band alignment (HSE06, as a correction to r2SCAN+rVV10) gives a (110) slab of ordered Mg0.5Hg0.5SiP2 (No. 82) (against: GaP) (remark: from the mean of two faces 0.4 eV apart) a HSE06 CBO vs. GaP of -0.23 eV, a valence-band discontinuity ΔEv seen by holes from GaP (HSE06 hybrid functional) of 0.16 eV and a minimum band offset relative to GaP (HSE06) of -0.23 eV.